cubic zirconium trialuminide, face: (1 1 1), rich: Al; r2SCAN; surface energy of the most stable (111) termination in the Al-rich limit: 1.08 J m-2; WF of the (111) termination with the lowest surface energy at the Al-rich chemical potential limit: 4.40 eV